Calculated properties

According to GGA-PBEsol, Ag<sub>3</sub>VSe<sub>4</sub> (space group P-43m, no. 215) has a ΔE<sub>f</sub> of -0.28 eV per atom.

According to PET-OMAD-S (machine-learned potential), Hf3RhCu2 (space group P4/mmm) has a ΔE<sub>f</sub> of -0.35 eV per atom.

At the r2SCAN+D3(BJ)-ATM level, CrB-type NbB (space group Cmcm) shows a ΔE<sub>f</sub> of -0.87 eV per atom.

According to HSE06, KRb2Tl3I6 (space group C2/m) has a ΔE<sub>f</sub> of -1.25 eV per atom.